First-principles data

Q: What does r2SCAN+rVV10 give for BaPdPtBi2 [P21/m]?
A: The ε2^inter(0.5 eV) is 61, the ε2^inter(0.75 eV) is 36, the ε2^inter(1 eV) is 25, the ε2^inter(1.25 eV) is 22, the ε2^inter(1.5 eV) is 16 and the ε2^inter(2 eV) is 9.6.